r²SCAN+rVV10 predicts that OsC2O2I2 (P-1) has a heat of formation of -0.59 eV atom⁻¹. r²SCAN+rVV10 gives Sc4TaN5 (Immm) a heat of formation of -2.11 eV atom⁻¹. r²SCAN gives Al3O4F (Cmcm) a heat of formation of -3.30 eV atom⁻¹. r²SCAN+rVV10 predicts that ScIrAl2 (Fm-3m) has a heat of formation of -0.76 eV atom⁻¹. r²SCAN+U gives Be2FeAl3O8 (P21/m) a heat of formation of -3.00 eV atom⁻¹. r²SCAN predicts that MgSn3 (P3m1) has a heat of formation of -0.01 eV atom⁻¹. r²SCAN+rVV10 predicts that GeWO4 (C2/m) has a heat of formation of -2.01 eV atom⁻¹. r²SCAN+U gives FeGa(AsO4)2 (C2/m) a heat of formation of -1.63 eV atom⁻¹. r²SCAN gives Tm6Ni13Zn3 (R-3m) a heat of formation of -0.39 eV atom⁻¹. r²SCAN gives CsTlMgSnO4 (R3c) a heat of formation of -1.80 eV atom⁻¹. r²SCAN predicts that AlNb3O6 (P6322) has a heat of formation of -2.71 eV atom⁻¹. r²SCAN gives GdAg9Au17 (Cm) a heat of formation of -0.14 eV atom⁻¹. r²SCAN+rVV10 predicts that KNaAl2Te2S2 (C2/c) has a heat of formation of -1.14 eV atom⁻¹. r²SCAN predicts that HgSc2HfS6 (Imma) has a heat of formation of -1.68 eV atom⁻¹. GGA-PBEsol predicts that BaCu2CdO4 (I-42m) has a heat of formation of -1.21 eV atom⁻¹. r²SCAN gives HfTa2 (C2/m) a heat of formation of 0.10 eV atom⁻¹. LDA predicts that ThCu4Zn (F-43m) has a heat of formation of -0.16 eV atom⁻¹. r²SCAN+D4 predicts that P15S2 (Pc) has a heat of formation of -0.01 eV atom⁻¹. r²SCAN gives Li7BiSe2 (Immm) a heat of formation of -1.02 eV atom⁻¹. PBE0 gives LiAgBeSiS4 (I-4) a heat of formation of -0.93 eV atom⁻¹. r²SCAN gives MgB4 (magnesium tetraboride) (Pnma) a heat of formation of -0.17 eV atom⁻¹. In the lab, MgB4 (Pnma) shows a formation enthalpy of -25.1 kcal/mol (298 K, high-temperature equilibrium). r²SCAN gives Zr19TiSnSb12N3 (P1) a heat of formation of -0.97 eV atom⁻¹. r²SCAN predicts that CaLaNi4Si4 (Cmmm) has a heat of formation of -0.71 eV atom⁻¹. r²SCAN predicts that CuAlTeS (Pmc21) has a heat of formation of -0.61 eV atom⁻¹.